Computed values

[HSE06] ferroelectric orthorhombic HfO2, pair made of a Ti-for-Hf substitution and a Zr-for-Hf substitution, charge -2, spin 1, about C1 symmetry, nucleus: Hf with 7 O at 2.06 to 2.23 Å, 3.38 Å from the atom with the most spin (remark: hardly checked against measurements for such a metal; the electron may be partly the host's own; the isotropic part lacks core polarization): ¹⁷⁷Hf Fermi contact hyperfine interaction = 3.53 MHz, axial part (A∥ − A_iso)/2 of the ¹⁷⁷Hf hyperfine tensor = -0.11 MHz
[r2SCAN+rVV10] In2O3(111) (bixbyite, Ia-3, fluorinated surface, 3.4 F/nm²), ligand transfer F* + Ga(NMe2)3 → NMe2* + GaF(NMe2)2, which hands NMe2 to a top In atom (originally bonded to 3 O and 3 F), 1.78 nm² surface cell: r(N-In) at the TS, bond formed = 2.29 Å, r(Ga-F) at the TS, bond formed = 2.06 Å, Ga-N separation at the saddle point (bond broken in the reaction) = 2.48 Å, F-In distance at the transition state, a bond that the reaction breaks, shorter of two = 3.13 Å, r‡(F-In), longer of two cleaved bonds = 4.09 Å, ω_imag at the TS, lower bound on its absolute value = 62 cm⁻¹